Relaxed structures from a DFT study of these cases:
- a Si dangling bond (backed by two Si and one O) with added H near the interface of Hf0.5Zr0.5O2/SiO2 on Si(001)
- a Si dangling bond (backed by two Si and one O) near the interface of Hf0.5Zr0.5O2/SiO2 on Si(001)

They can include metastable forms and reference structures, such as a clean host or a free molecule. Learned potentials proposed many of the starting structures, and made any amorphous part.

A periodic cell (H5Hf17O130Si122Zr16, charge -1), relaxed in r2SCAN:
290
Lattice="10.8885 0 0 0 10.8885 0 1.0861 -0.355 38.0228" pbc="T T T"
O 2.878 2.72 0.117
O 8.321 8.116 0.178
Si 4.056 3.847 0.288
Si 9.478 9.259 0.268
Si 1.619 1.722 0.416
Si 2.024 7.018 0.382
Si 4.125 9.36 0.418
Si 7.221 6.963 0.509
Si 7.561 1.8 0.567
Si 9.225 3.58 0.606
Si 0.255 8.112 1.522
Si 2.85 0.036 1.597
Si 5.716 2.777 1.632
Si 8.515 0.017 1.726
Si 3.052 5.444 1.735
Si 8.331 5.376 1.807
Si 5.654 8.184 1.758
Si 0.132 2.754 1.86
Si 4.318 1.369 2.936
Si 9.8 6.792 3.009
Si 1.544 9.498 2.959
Si 1.576 4.146 3.09
Si 4.359 6.794 3.143
Si 7.059 9.572 3.058
Si 9.811 1.297 3.213
Si 6.935 4.101 3.165
Si 3.012 2.735 4.324
Si 5.642 0.025 4.38
Si 8.361 2.707 4.441
Si 0.228 5.489 4.449
Si 2.923 8.19 4.381
Si 8.421 8.169 4.381
Si 0.278 10.771 4.446
Si 5.658 5.468 4.549
Si 1.88 1.122 5.573
Si 6.984 1.372 5.784
Si 4.257 4.082 5.816
Si 9.67 4.163 5.77
Si 1.573 6.857 5.788
Si 7.055 6.857 5.825
Si 4.305 9.532 5.759
Si 9.747 9.505 5.812
H 0.902 2.068 6.46
Si 8.362 0.009 7.11
Si 5.641 2.739 7.148
Si 2.908 5.48 7.13
Si 5.664 8.199 7.134
Si 3.019 -0.037 7.188
Si 8.372 5.482 7.182
Si 0.207 8.167 7.176
Si 10.814 3.018 7.395
Si 4.312 1.398 8.538
Si 9.637 1.375 8.546
Si 6.992 4.1 8.515
Si 4.284 6.824 8.496
Si 1.564 9.544 8.512
Si 7.02 9.568 8.508
Si 1.556 4.2 8.56
Si 9.737 6.825 8.556
Si 11.045 0.001 9.83
Si 2.943 2.804 9.836
Si 5.689 0.045 9.88
Si 8.307 2.729 9.902
Si 5.631 5.465 9.866
Si 11.087 5.492 9.937
Si 2.942 8.195 9.864
Si 8.359 8.206 9.881
Si 1.544 1.407 11.079
Si 9.666 4.11 11.221
Si 6.975 6.841 11.227
Si 4.34 9.557 11.204
Si 6.986 1.389 11.331
Si 4.292 4.134 11.282
Si 1.565 6.875 11.261
Si 9.684 9.574 11.277
Si 2.949 0.11 12.404
Si 11.043 2.681 12.45
Si 2.946 5.544 12.621
Si 8.32 5.489 12.588
Si 5.665 8.205 12.639
Si 11.086 8.23 12.61
Si 8.309 -0.01 12.715
Si 5.633 2.762 12.687
Si 1.514 4.067 13.728
Si 1.652 9.654 13.775
Si 9.766 1.351 13.95
Si 9.713 6.846 13.946
Si 4.245 1.333 13.951
Si 6.992 4.151 14.045
Si 4.24 6.944 14.062
Si 6.985 9.506 14.169
Si 2.601 2.543 15.089
Si 10.919 5.211 15.083
Si 0.54 0.224 15.198
Si 8.711 3.003 15.203
Si 3.263 8.798 15.234
Si 5.835 5.795 15.332
Si 5.075 10.424 15.254
Si 8.222 7.873 15.475
O 1.528 1.444 15.664
O 9.826 4.117 15.709
O 7.041 6.795 15.805
H 0.822 5.84 16.166
O 3.062 3.352 16.427
O 8.156 2.232 16.541
O 11.188 10.28 16.602
H 5.347 -0.031 16.657
O 5.097 5.433 16.745
O 2.475 8.67 16.708
O 8.899 8.133 16.966
Si 1.276 9.385 17.557
Si 7.849 2.755 18.037
Si 2.584 3.405 17.969
O 6.465 3.59 17.951
O 10.017 5.944 17.999
O 1.057 3.999 18.081
Si 5.294 4.686 18.151
Si 9.774 7.537 18.202
O 11.213 8.273 18.253
O 9.217 3.504 18.536
O 2.667 1.925 18.594
Si 10.496 4.528 18.643
O 3.809 4.239 18.665
O 1.968 10.277 18.722
O 7.448 1.537 18.998
O 5.911 5.624 19.323
Si 2.067 0.78 19.545
O 8.99 7.765 19.639
O 11.452 1.286 19.922
O 6.647 10.111 20.002
O 10.743 4.789 20.216
Si 7.525 0.578 20.28
O 9.119 0.27 20.459
Si 6.377 5.238 20.827
O 2.937 0.611 20.895
Si 10.379 1.046 21.078
O 7.832 4.598 21.088
Si 9.205 8.031 21.228
Hf 6 8.835 21.335
O 5.302 4.184 21.474
O 6.368 6.708 21.537
O 10.401 8.981 21.556
O 7.081 1.241 21.676
O 3.275 5.775 21.711
Zr 9.737 4.499 21.827
O 10.028 2.435 21.911
O 4.147 8.259 21.936
O 9.348 6.636 22.103
O 7.871 8.624 22.056
O 2.868 3.162 22.2
Si 3.909 4.381 22.237
O 1.553 7.689 22.195
O 11.018 0.3 22.374
Si 3.026 7.198 22.42
O 5.408 10.302 22.606
Hf 3.162 1.061 22.806
Zr 0.687 9.242 23.147
O 11.315 4.815 23.174
O 2.577 9.99 23.307
Zr 7.598 6.666 23.371
Hf 6.594 0.874 23.57
O 4.912 1.966 23.606
O 1.602 1.829 23.766
O 3.856 4.606 23.898
O 6.472 5.035 23.857
Hf 10.44 1.564 23.982
O 8.421 1.989 24.034
O 8.87 4.893 23.966
O 3.347 7.212 24.093
O 5.884 7.635 24.099
Hf 1.859 3.839 24.211
Zr 4.438 9.221 24.168
O 11.485 7.847 24.723
Zr 10.443 6.035 24.785
O 8.741 7.482 24.841
O 10.632 10.648 24.795
O 6.263 10.167 24.921
Hf 5.046 5.947 25.032
O 3.728 0.337 25.103
Zr 7.523 3.633 25.066
O 10.998 3.094 25.298
O 1.407 5.487 25.508
O 6.589 1.695 25.581
Zr 4.543 2.221 25.777
O 2.701 3.032 25.954
O 5.596 4.046 25.981
Hf 2.158 7.329 26.069
O 3.72 8.771 26.09
O 6.72 6.285 26.363
O 3.777 6.053 26.567
O 8.632 9.759 26.591
O 9.797 6.003 26.666
Zr 6.82 -0.242 26.812
Hf 8.311 7.596 26.845
Hf 10.535 10.449 26.843
O 1.467 0.795 26.919
O 1.273 9.129 26.933
O 8.009 3.755 26.97
Zr 3.035 10.482 26.971
O 9.942 1.48 27.111
Hf 0.931 2.733 27.202
O 4.74 0.878 27.403
O 6.526 8.795 27.626
Zr 6.503 4.929 27.945
O 1.892 6.874 28.106
O 9.962 7.928 28.115
O 7.303 1.14 28.244
O 10.401 3.931 28.265
O 2.246 3.762 28.392
Hf 8.889 2.513 28.462
O 4.903 3.661 28.498
Zr 3.361 5.472 28.56
O 8.029 6.181 28.612
Hf 9.961 5.866 28.83
O 5.217 6.405 28.921
O 10.612 10.341 28.937
O 2.777 9.705 28.959
Zr 11.715 8.517 29.061
Zr 5.619 1.882 29.263
O 0.911 1.869 29.43
O 7.3 3.472 29.473
Hf 5.784 8.329 29.464
O 5.424 10.465 29.72
O 3.734 1.494 29.95
O 11.077 6.928 30.205
Hf 2.357 2.952 30.279
O 9.258 1.881 30.355
O 2.913 5.088 30.453
O 7.388 8.191 30.462
Hf 3.622 10.357 30.597
Zr 10.89 0.49 30.673
O 9.549 4.679 30.805
O 4.424 8.467 30.973
O 0.903 9.361 30.984
O 5.84 2.518 31.323
Zr 7.919 3.252 31.493
O 1.979 0.86 31.681
O 1.045 3.679 31.72
Si 10.576 4.505 32.031
Si 7.716 8.411 32.028
O 3.494 3.354 32.157
O 7.083 4.965 32.156
Hf 11.17 7.862 32.237
O 2.401 7.211 32.339
O 9.178 7.856 32.293
O 9.883 0.119 32.392
O 7.47 9.964 32.38
Si 4.836 2.595 32.606
Zr 2.516 5.172 32.559
O 7.79 1.709 32.722
O 11.226 5.811 32.711
O 3.22 9.835 32.774
O 6.51 7.611 32.863
Si 8.401 0.251 33.021
O 4.286 1.104 32.978
O 4.742 5.953 33.047
Hf 4.064 7.952 33.042
Si 2.766 0.474 33.076
O 9.761 3.595 33.141
Si 6.389 5.956 33.195
O 5.448 3.32 33.932
O 11.209 8.716 34.021
O 1.941 0.777 34.394
O 2.44 5.212 34.515
O 8.242 0.062 34.638
O 7.202 5.839 34.601
Si 9.991 3.438 34.805
O 3.419 7.627 34.898
O 11.517 2.88 35.135
O 8.795 2.506 35.322
O 9.272 7.465 35.325
O 3.492 2.549 35.398
O 9.649 4.911 35.36
Si 1.966 1.956 35.525
Si 5.12 2.809 35.468
Si 2.454 6.466 35.542
Si 10.765 8.143 35.458
O 6.205 1.58 35.616
Si 8.501 6.06 35.571
Si 7.816 1.246 35.656
O 11.834 6.985 35.826
O 5.448 3.824 36.697
O 10.819 9.232 36.687
O 1.879 1.273 36.988
O 2.898 5.879 36.986
O 8.188 0.789 37.145
O 7.885 5.99 37.068
H 5.862 9.561 37.222
H 10.798 3.667 37.303
O 4.13 7.866 37.965

A periodic cell (H5Hf17O130Si122Zr16, charge -1), relaxed in r2SCAN:
290
Lattice="10.8885 0 0 0 10.8885 0 1.0861 -0.355 38.0228" pbc="T T T"
O 2.856 2.741 0.112
O 8.322 8.12 0.172
Si 4.034 3.868 0.29
Si 9.461 9.282 0.267
Si 1.598 1.743 0.419
Si 2.01 7.065 0.388
Si 4.108 9.396 0.417
Si 7.208 6.98 0.503
Si 7.515 1.808 0.574
Si 9.188 3.585 0.6
Si 0.247 8.166 1.543
Si 2.833 0.062 1.612
Si 8.484 0.03 1.721
Si 5.68 2.795 1.652
Si 3.032 5.476 1.727
Si 5.637 8.207 1.745
Si 8.319 5.391 1.795
Si 0.109 2.778 1.853
Si 4.278 1.391 2.971
Si 9.791 6.805 2.991
Si 1.532 9.55 3.004
Si 1.569 4.167 3.078
Si 4.348 6.817 3.138
Si 7.038 9.579 3.054
Si 9.793 1.306 3.197
Si 6.935 4.115 3.164
Si 5.63 0.04 4.384
Si 2.937 2.739 4.378
Si 0.222 5.511 4.44
Si 2.917 8.206 4.396
Si 8.418 8.172 4.367
Si 0.261 -0.036 4.505
Si 8.357 2.719 4.452
Si 5.653 5.479 4.544
Si 1.607 1.389 5.8
Si 6.967 1.382 5.788
Si 4.254 4.091 5.807
Si 9.733 4.131 5.781
Si 1.572 6.861 5.798
Si 7.065 6.852 5.813
Si 9.735 9.511 5.798
Si 4.291 9.56 5.779
Si 8.325 -0.013 7.092
Si 0.24 2.793 7.112
Si 2.924 5.488 7.144
Si 5.666 8.199 7.149
Si 2.949 0.033 7.172
Si 5.641 2.754 7.153
Si 8.387 5.465 7.18
Si 0.205 8.18 7.172
H 10.961 0.184 7.392
Si 9.918 1.184 8.312
Si 4.325 1.387 8.532
Si 1.572 4.144 8.505
Si 7.03 4.068 8.527
Si 4.312 6.811 8.509
Si 9.755 6.818 8.547
Si 1.558 9.557 8.506
Si 7.023 9.559 8.52
Si 8.432 2.636 9.769
Si 2.958 2.789 9.847
Si 2.959 8.186 9.848
Si 5.704 0.041 9.891
Si 11.084 -0.043 9.914
Si 5.668 5.442 9.867
Si 11.099 5.451 9.907
Si 8.38 8.193 9.892
Si 1.578 1.39 11.116
Si 9.668 4.061 11.174
Si 1.598 6.83 11.229
Si 7.002 6.82 11.232
Si 4.359 9.539 11.204
Si 7.066 1.391 11.273
Si 4.33 4.107 11.284
Si 9.711 9.535 11.319
Si 2.989 0.091 12.429
Si 11.061 2.674 12.448
Si 2.974 5.518 12.616
Si 8.359 5.457 12.574
Si 5.689 8.189 12.639
Si 11.123 8.167 12.609
Si 8.327 -0.021 12.714
Si 5.699 2.727 12.665
Si 1.537 4.048 13.73
Si 1.678 9.614 13.77
Si 9.793 1.334 13.948
Si 4.303 1.317 13.956
Si 7.027 4.13 14.039
Si 9.74 6.808 13.953
Si 4.263 6.926 14.059
Si 7.006 9.491 14.168
Si 2.635 2.518 15.077
Si 10.947 5.186 15.097
Si 0.568 0.196 15.185
Si 8.74 2.981 15.209
Si 3.289 8.778 15.242
Si 5.862 5.776 15.32
Si 5.105 10.403 15.269
Si 8.245 7.854 15.466
O 1.579 1.399 15.647
O 9.861 4.085 15.728
O 7.066 6.774 15.803
H 0.847 5.819 16.18
O 3.074 3.332 16.424
O 8.177 2.214 16.548
O 11.21 10.263 16.597
H 5.383 -0.067 16.676
O 5.115 5.418 16.734
O 2.5 8.654 16.719
O 8.914 8.12 16.965
Si 1.294 9.369 17.554
Si 7.864 2.745 18.037
Si 2.597 3.392 17.962
O 6.485 3.587 17.95
O 10.026 5.933 18.004
O 1.072 3.987 18.087
Si 5.307 4.676 18.14
Si 9.788 7.527 18.198
O 11.229 8.259 18.255
O 9.231 3.49 18.548
O 2.676 1.914 18.597
Si 10.509 4.516 18.641
O 3.825 4.225 18.658
O 1.975 10.264 18.727
O 7.454 1.534 19.005
O 5.915 5.618 19.319
Si 2.07 0.77 19.541
O 9.003 7.759 19.638
O 11.454 1.278 19.918
O 6.648 10.11 20.008
O 10.754 4.781 20.218
Si 7.526 0.577 20.284
O 9.118 0.267 20.474
Si 6.374 5.235 20.823
O 2.935 0.606 20.898
Si 10.385 1.043 21.078
O 7.831 4.601 21.096
Si 9.208 8.027 21.226
Hf 5.998 8.831 21.333
O 5.299 4.182 21.473
O 6.36 6.705 21.534
O 10.395 8.984 21.567
O 7.076 1.241 21.68
O 3.272 5.776 21.709
Zr 9.74 4.497 21.82
O 10.031 2.432 21.913
O 4.146 8.261 21.943
O 9.353 6.633 22.105
O 7.868 8.615 22.052
O 2.863 3.162 22.2
Si 3.905 4.381 22.233
O 1.55 7.69 22.198
O 11.031 0.303 22.374
Si 3.023 7.197 22.421
O 5.405 10.301 22.609
Hf 3.155 1.061 22.802
Zr 0.686 9.244 23.15
O 11.313 4.814 23.176
O 2.579 9.989 23.315
Zr 7.597 6.661 23.363
Hf 6.587 0.876 23.57
O 4.902 1.964 23.612
O 1.602 1.832 23.771
O 3.852 4.607 23.895
O 6.47 5.034 23.857
Hf 10.439 1.566 23.979
O 8.418 1.987 24.037
O 8.868 4.891 23.968
O 3.345 7.21 24.094
O 5.882 7.633 24.098
Hf 1.857 3.841 24.212
Zr 4.438 9.217 24.166
O 11.481 7.847 24.725
Zr 10.439 6.036 24.783
O 8.734 7.479 24.839
O 10.626 10.65 24.794
O 6.258 10.168 24.924
Hf 5.043 5.946 25.029
O 3.723 0.339 25.115
Zr 7.524 3.635 25.065
O 10.995 3.093 25.3
O 1.403 5.486 25.51
O 6.585 1.695 25.584
Zr 4.544 2.224 25.785
O 2.704 3.03 25.955
O 5.594 4.045 25.974
Hf 2.155 7.328 26.068
O 3.714 8.773 26.089
O 6.714 6.286 26.365
O 3.775 6.052 26.567
O 8.63 9.758 26.589
O 9.791 6.004 26.665
Zr 6.827 -0.24 26.81
Hf 8.307 7.594 26.843
Hf 10.533 10.451 26.842
O 1.463 0.796 26.917
O 1.27 9.131 26.933
O 8.003 3.757 26.971
Zr 3.028 10.48 26.972
O 9.936 1.48 27.113
Hf 0.926 2.734 27.205
O 4.722 0.886 27.406
O 6.516 8.803 27.624
Zr 6.498 4.933 27.945
O 1.891 6.878 28.106
O 9.957 7.93 28.113
O 7.292 1.143 28.245
O 10.395 3.933 28.265
O 2.241 3.765 28.392
Hf 8.883 2.516 28.464
O 4.903 3.654 28.485
Zr 3.354 5.475 28.562
O 8.023 6.184 28.611
Hf 9.955 5.868 28.832
O 5.212 6.406 28.922
O 10.606 10.343 28.935
O 2.772 9.711 28.959
Zr 11.709 8.52 29.063
Zr 5.612 1.885 29.273
O 0.904 1.872 29.427
O 7.294 3.475 29.474
Hf 5.772 8.334 29.463
O 5.416 10.474 29.722
O 3.727 1.502 29.955
O 11.074 6.931 30.203
Hf 2.346 2.957 30.284
O 9.252 1.886 30.354
O 2.908 5.09 30.453
O 7.378 8.199 30.457
Hf 3.614 10.365 30.6
Zr 10.881 0.494 30.674
O 9.54 4.687 30.802
O 4.414 8.474 30.971
O 0.895 9.367 30.983
O 5.828 2.53 31.325
Zr 7.911 3.261 31.496
O 1.968 0.868 31.68
O 1.033 3.687 31.72
Si 10.565 4.514 32.031
Si 7.706 8.415 32.024
O 3.48 3.36 32.161
O 7.069 4.973 32.151
Hf 11.16 7.87 32.24
O 2.391 7.218 32.338
O 9.168 7.858 32.285
O 9.872 0.126 32.39
O 7.462 9.968 32.379
Si 4.824 2.604 32.609
Zr 2.506 5.18 32.567
O 7.778 1.713 32.715
O 11.215 5.819 32.712
O 3.209 9.843 32.772
O 6.498 7.617 32.857
Si 8.391 0.257 33.021
O 4.276 1.111 32.975
O 4.729 5.961 33.045
Hf 4.053 7.961 33.044
Si 2.755 0.483 33.076
O 9.744 3.605 33.136
Si 6.376 5.963 33.192
O 5.435 3.333 33.931
O 11.189 8.735 34.016
O 1.928 0.787 34.392
O 2.43 5.229 34.521
O 8.227 0.072 34.637
O 7.188 5.847 34.596
Si 9.975 3.448 34.804
O 3.403 7.643 34.896
O 11.503 2.891 35.125
O 8.778 2.516 35.316
O 9.253 7.48 35.315
O 3.477 2.563 35.391
O 9.635 4.924 35.352
Si 1.952 1.967 35.523
Si 5.104 2.822 35.468
Si 2.436 6.486 35.547
Si 10.744 8.162 35.455
O 6.186 1.59 35.607
Si 8.487 6.073 35.566
Si 7.797 1.257 35.654
O 11.813 7.003 35.814
O 5.434 3.836 36.696
O 10.8 9.251 36.681
O 1.865 1.285 36.984
O 2.869 5.915 36.998
O 8.158 0.802 37.145
O 7.87 6.007 37.061
H 5.843 9.609 37.224
H 10.747 3.643 37.283
O 4.114 7.905 37.948

A periodic cell (H5Hf17O130Si122Zr16, charge -1), relaxed in r2SCAN:
290
Lattice="10.8885 0 0 0 10.8885 0 1.0861 -0.355 38.0228" pbc="T T T"
O 2.881 2.744 0.117
O 8.338 8.133 0.167
Si 4.053 3.877 0.283
Si 9.475 9.297 0.254
Si 1.622 1.747 0.42
Si 2.033 7.072 0.386
Si 4.139 9.4 0.429
Si 7.23 6.99 0.502
Si 7.546 1.825 0.569
Si 9.22 3.6 0.609
Si 0.27 8.196 1.52
Si 2.862 0.072 1.612
Si 5.714 2.811 1.632
Si 8.505 0.039 1.719
Si 3.047 5.478 1.727
Si 8.345 5.41 1.798
Si 5.664 8.208 1.757
Si 0.139 2.785 1.854
Si 4.328 1.404 2.953
Si 9.811 6.857 2.977
Si 1.553 9.561 2.994
Si 1.583 4.176 3.087
Si 4.363 6.82 3.14
Si 7.056 9.595 3.059
Si 9.812 1.316 3.192
Si 6.951 4.13 3.152
Si 5.652 0.051 4.382
Si 8.362 2.722 4.426
Si 2.98 2.759 4.353
Si 0.236 5.544 4.412
Si 2.925 8.215 4.386
Si 8.426 8.191 4.37
Si 0.277 -0.037 4.492
Si 5.671 5.481 4.537
Si 1.691 1.366 5.732
Si 9.732 4.164 5.71
Si 7.001 1.385 5.788
Si 4.28 4.09 5.808
Si 1.588 6.866 5.786
Si 7.081 6.851 5.813
Si 9.762 9.51 5.806
Si 4.304 9.558 5.768
Si 0.552 3.06 6.791
Si 8.335 -0.034 7.103
Si 5.655 2.736 7.143
Si 2.957 5.507 7.127
Si 5.678 8.203 7.134
Si 2.963 0.016 7.167
Si 8.4 5.451 7.168
Si 0.22 8.166 7.167
H 10.471 2.115 7.853
Si 4.321 1.384 8.53
Si 7.007 4.086 8.509
Si 1.635 4.186 8.508
Si 4.319 6.833 8.502
Si 9.752 6.81 8.543
Si 1.575 9.533 8.508
Si 7.022 9.539 8.519
Si 9.52 1.173 8.705
Si 2.952 2.785 9.842
Si 11.065 -0.083 9.902
Si 5.687 0.025 9.879
Si 8.281 2.714 9.93
Si 5.654 5.447 9.869
Si 11.102 5.436 9.89
Si 2.951 8.185 9.862
Si 8.371 8.168 9.885
Si 1.557 1.383 11.087
Si 9.688 4.078 11.212
Si 1.583 6.818 11.23
Si 6.993 6.809 11.238
Si 4.347 9.537 11.213
Si 6.983 1.351 11.341
Si 4.314 4.103 11.285
Si 9.698 9.499 11.313
Si 2.959 0.08 12.419
Si 11.057 2.649 12.454
Si 2.96 5.51 12.614
Si 8.336 5.454 12.593
Si 11.107 8.149 12.622
Si 5.677 8.178 12.643
Si 8.32 -0.047 12.716
Si 5.646 2.728 12.704
Si 1.528 4.037 13.728
Si 1.663 9.606 13.773
Si 9.773 1.315 13.949
Si 4.254 1.302 13.968
Si 9.725 6.794 13.97
Si 7.009 4.119 14.058
Si 4.247 6.915 14.061
Si 6.996 9.477 14.175
Si 2.605 2.509 15.092
Si 10.935 5.166 15.099
Si 0.546 0.181 15.191
Si 8.724 2.96 15.214
Si 3.274 8.768 15.241
Si 5.843 5.768 15.333
Si 5.086 10.392 15.264
Si 8.231 7.841 15.48
O 1.53 1.406 15.653
O 9.853 4.059 15.718
O 7.043 6.772 15.811
H 0.843 5.794 16.177
O 3.054 3.323 16.431
O 8.166 2.192 16.55
O 11.196 10.244 16.597
H 5.362 -0.068 16.667
O 5.093 5.412 16.741
O 2.486 8.641 16.714
O 8.907 8.109 16.968
Si 1.284 9.356 17.561
O 6.473 3.576 17.93
Si 7.85 2.733 18.04
Si 2.584 3.379 17.975
O 10.02 5.919 17.995
O 1.059 3.974 18.092
Si 5.297 4.664 18.147
Si 9.779 7.511 18.206
O 11.221 8.245 18.256
O 9.218 3.481 18.54
O 2.669 1.899 18.598
Si 10.497 4.505 18.65
O 3.815 4.212 18.663
O 1.971 10.254 18.724
O 7.433 1.527 19.007
O 5.914 5.6 19.321
Si 2.067 0.757 19.552
O 8.994 7.742 19.639
O 11.451 1.264 19.923
O 6.643 10.096 20.004
O 10.739 4.777 20.221
Si 7.52 0.562 20.285
O 9.116 0.259 20.454
Si 6.373 5.224 20.83
O 2.934 0.592 20.903
Si 10.375 1.032 21.079
O 7.828 4.585 21.092
Si 9.205 8.017 21.228
Hf 5.994 8.823 21.341
O 5.297 4.173 21.477
O 6.363 6.696 21.534
O 10.399 8.97 21.552
O 7.082 1.225 21.682
O 3.271 5.764 21.717
Zr 9.732 4.487 21.834
O 10.025 2.424 21.908
O 4.14 8.249 21.932
O 9.347 6.624 22.106
O 7.869 8.61 22.053
O 2.864 3.151 22.204
Si 3.906 4.37 22.243
O 1.547 7.677 22.199
O 11.008 0.289 22.378
Si 3.02 7.188 22.423
O 5.405 10.291 22.609
Hf 3.159 1.052 22.815
Zr 0.681 9.232 23.149
O 11.31 4.806 23.176
O 2.57 9.979 23.31
Zr 7.594 6.659 23.372
Hf 6.591 0.866 23.575
O 4.913 1.961 23.604
O 1.595 1.822 23.769
O 3.852 4.595 23.904
O 6.466 5.03 23.861
Hf 10.435 1.557 23.985
O 8.417 1.984 24.036
O 8.864 4.887 23.969
O 3.343 7.204 24.095
O 5.879 7.629 24.094
Hf 1.853 3.832 24.216
Zr 4.431 9.215 24.172
O 11.478 7.841 24.725
Zr 10.438 6.03 24.788
O 8.734 7.478 24.841
O 10.626 10.643 24.799
O 6.254 10.162 24.928
Hf 5.041 5.943 25.035
O 3.72 0.336 25.097
Zr 7.516 3.628 25.069
O 10.991 3.089 25.301
O 1.401 5.483 25.509
O 6.584 1.692 25.583
Zr 4.535 2.22 25.772
O 2.693 3.029 25.961
O 5.59 4.044 25.988
Hf 2.152 7.327 26.073
O 3.714 8.768 26.092
O 6.712 6.288 26.365
O 3.771 6.052 26.571
O 8.623 9.76 26.593
O 9.792 6.004 26.668
Zr 6.809 -0.24 26.818
Hf 8.305 7.599 26.845
Hf 10.526 10.448 26.847
O 1.458 0.795 26.923
O 1.266 9.129 26.933
O 8.003 3.758 26.972
Zr 3.028 10.484 26.967
O 9.934 1.48 27.114
Hf 0.925 2.733 27.208
O 4.734 0.88 27.403
O 6.52 8.795 27.629
Zr 6.497 4.933 27.949
O 1.884 6.874 28.108
O 9.957 7.933 28.112
O 7.296 1.143 28.249
O 10.394 3.933 28.268
O 2.238 3.767 28.398
Hf 8.882 2.516 28.463
O 4.894 3.674 28.511
Zr 3.357 5.474 28.567
O 8.024 6.186 28.612
Hf 9.956 5.87 28.83
O 5.212 6.411 28.925
O 10.605 10.344 28.941
O 2.771 9.707 28.956
Zr 11.711 8.522 29.061
Zr 5.61 1.887 29.263
O 0.905 1.874 29.434
O 7.295 3.477 29.474
Hf 5.777 8.335 29.467
O 5.415 10.47 29.721
O 3.726 1.5 29.952
O 11.07 6.936 30.206
Hf 2.35 2.959 30.285
O 9.252 1.887 30.357
O 2.902 5.097 30.46
O 7.383 8.203 30.463
Hf 3.611 10.362 30.596
Zr 10.884 0.496 30.675
O 9.544 4.685 30.808
O 4.415 8.473 30.975
O 0.906 9.369 30.984
O 5.834 2.524 31.324
Zr 7.913 3.261 31.492
O 1.974 0.87 31.685
O 1.04 3.684 31.728
Si 10.571 4.513 32.035
Si 7.712 8.42 32.029
O 3.49 3.363 32.161
O 7.075 4.974 32.155
Hf 11.166 7.87 32.234
O 2.396 7.219 32.343
O 9.174 7.864 32.293
O 9.877 0.128 32.395
O 7.465 9.972 32.388
Si 4.832 2.604 32.608
Zr 2.51 5.181 32.569
O 7.785 1.719 32.725
O 11.221 5.82 32.713
O 3.217 9.846 32.775
O 6.504 7.619 32.862
Si 8.397 0.262 33.025
O 4.282 1.116 32.986
Hf 4.06 7.963 33.042
Si 2.763 0.485 33.079
O 9.755 3.607 33.146
O 4.736 5.962 33.053
Si 6.383 5.965 33.195
O 5.445 3.333 33.931
O 11.203 8.736 34.012
O 1.939 0.789 34.398
O 2.432 5.236 34.527
O 8.237 0.078 34.643
O 7.2 5.849 34.599
Si 9.987 3.453 34.809
O 3.412 7.652 34.9
O 11.514 2.893 35.139
O 8.79 2.523 35.328
O 9.265 7.484 35.316
O 3.488 2.567 35.4
O 9.648 4.929 35.363
Si 1.964 1.969 35.528
Si 5.116 2.827 35.467
Si 2.445 6.496 35.547
Si 10.755 8.17 35.45
O 6.2 1.599 35.622
Si 8.498 6.078 35.567
Si 7.811 1.263 35.659
O 11.825 7.017 35.829
O 5.444 3.849 36.693
O 10.804 9.27 36.671
O 1.883 1.286 36.992
O 2.885 5.926 36.999
O 8.182 0.807 37.149
O 7.882 6.018 37.065
H 5.879 9.616 37.241
H 10.785 3.669 37.298
O 4.154 7.902 37.959
